First-principles data

Task: estimate the PBEsol result for As on B's site in zinc-blende BP in F-43m (neutral) (remark: rough, as its electronic state depends on the k-points).
Answer: on-site spring constant k_min of arsenic in the most compliant direction 17.6 eV/Å², intermediate principal on-site spring constant k_mid of arsenic 17.6 eV/Å² and on-site IFC of As (stiffest axis) 18.3 eV/Å²